Computed values

| crystal | space group | system | functional | remark | result |
|---|---|---|---|---|---|
| ordered Zr₀.₇₅Ti₀.₂₅O₂ | P4̄3m | biaxial ε∥ = -1.2%, (001) plane | DFT-r2SCAN | - | V/N 10.8 A^3/atom |
| Y2ScGaN4 | Pmm2 | - | DFT-r2SCAN | - | V/N 12.7 A^3/atom |
| Ta₂GaSe₂ | R3̄m | biaxial ε∥ = +1.5%, (0001) plane | r2SCAN+D3(BJ) | - | ε⊥ (normal to the (0001) plane) -1.377 % |
| Mg3PtAu2 | P4/mmm | - | DFT-PBEsol | - | V/N 16.6 A^3/atom |
| RhNi₂Pt₂ | C2/m | - | rSCAN | doubtful: it includes the strain energy of another functional's geometry | enthalpy of formation -0.06 eV per atom |
| Pb₄HgS₅ | I4/mmm | - | PET-MAD-S 1.6 (machine-learned potential) | - | enthalpy of formation -0.57 eV per atom |
| HfPt6Ag | Amm2 | - | MACE-MPA-0 (machine-learned potential) | - | compression modulus 201 GPa |
| L12 Fe3Pt | Pm-3m | +0.5% biaxial strain in the (111) plane | MACE-MPA-0 (machine-learned potential) | - | strain energy 0.626 meV atom⁻¹; direction-averaged in-plane stress σip (positive for tension) 1.524 GPa |
| Cd₃SnS₃Se | P4/mmm | - | DFT-PBEsol | - | enthalpy of formation -0.49 eV per atom |
| Pb₃SnS₄ | Pmn2₁ | - | HLE17 | - | calculated Eg 1.59 eV |
| C₂Si₃ | Imma | under 1.5 GPa | GFN1-xTB (tight binding) | doubtful: it relaxed to a cell whose proportions differ from the given one's by over 8% | V/N 13.4 A^3/atom |
| ordered Si₀.₅Ge₀.₅S₂ | I4̄ | biaxially strained by -3% in the (100) plane, cell otherwise fixed | DFT-PBEsol | - | electron effective mass 0.65 m₀ |